Calculated properties

Task: estimate the r²SCAN on HSE06 geometries result for Co on Al's site in wurtzite AlN [P63mc] (charge 0, spin 2, about Cs symmetry, nucleus: Al with 4 N at 1.88 to 1.90 Å, 3.12 Å from the atom with the most spin, mean of 2 alike).
Answer: quadrupole coupling eQVzz/h of ²⁷Al 1.40 MHz and net spin on the atom (in its Voronoi cell) 0.009 electrons

Task: estimate the r²SCAN on HSE06 geometries result for Tc on the Al site in α-Al$_{2}$O$_{3}$ [R-3c] (charge +1, spin 3/2, about C3 symmetry, nucleus: Al with 6 O at 1.85 to 1.97 Å, 3.3 Å from the atom with the most spin, mean of 3 alike).
Answer: quadrupole coupling eQVzz/h of ²⁷Al 1.46 MHz and net spin on the atom (in its Voronoi cell) 0.005 electrons